Simulation summary

1. a-InGaZnO (In:Ga:Zn = 2:1:1), In atom (bonded to 6 O at 2.11 to 2.44 Å) (the higher in coupling of 2 such), quenched structure 4, no defects: r2SCAN meta-GGA (remark: such values missed their lab check, which had only other elements; a learned potential made the glass) quadrupole coupling C_Q of ¹¹⁵In 54 MHz, field-gradient asymmetry η 0.82
2. amorphous InGaZnO4 of low density (4.75 g/cm³), In atom (bonded to 5 O; to 6 O without the defect; 2.61 Å from the defect) at interstitial H (charge -1; as a hydroxyl; nearest metals Zn at 2.5 Å, In at 2.6 Å, Zn at 2.6 Å, In at 3.0 Å and Zn at 3.0 Å): LAK on r2SCAN geometries (remark: such values missed their lab check, which had only other elements; a learned potential made the glass; it may ionize in a larger cell; metals trap two of the electrons, and in HSE06 such forms are almost never as stable as charge +1) quadrupole coupling C_Q of ¹¹⁵In -241 MHz